formula, symmetry, case, functional, result
PtMg2Sr, R3m, "(11-20) slab, 6.9 Å thick film", r²SCAN, mean density of states in a window of roughly ±0.2 eV centred on EF 0.501 states/eV per atom
MoTiW2Te8, P3m1, "point defect Bi_Te (site 8 of 8), 1/24 substitution", r2SCAN+rVV10, mean density of states in a window of roughly ±0.4 eV centred on EF 0.331 states/eV per atom